1. MgZnIn in P-6m2, (11-20) surface, 13.9 Å film: DFT-HSE06 calculated band gap 0.0 eV